{"compound": "W3S8O", "space_group": "Cmmm", "method": "DFT (PBEsol)", "remark": "doubtful: the cell and its end members may not have kept one structure", "energy of mixing from WO3 and WS3 in the P6/mmm structure [meV/atom]": 180.5}